Computed values

- Sr-Mg-Rh compound SrMg$_{2}$Rh$_{2}$ (space group P4/mbm): PET-MAD-S 1.6 (machine-learned potential) (remark: without LO-TO splitting) top optical phonon 279 cm-1
- Ta-V-Ru-Al compound TaVRuAl (space group F-43m), (110)-oriented surface, t$_{film}$ = 8.7 Å: r²SCAN surface energy 2.64 J/m2